Computed values

Task: estimate the derived from ABINIT (r2SCAN) and from the RPA on formation and cohesion (on r2SCAN's orbitals) result for InBi in F-43m.
Answer: RPA correction to the DFT formation energy 0.10 eV/atom